Calculated properties

formula & symmetry & theory & theoretical band gap E$_{g}$ [eV] \\
\hline
As2 Cs3 & C2/c & HSE06 & 0.25 \\
Cd1 F8 Hg3 & Pm-3m & HSE06 & 3.30 \\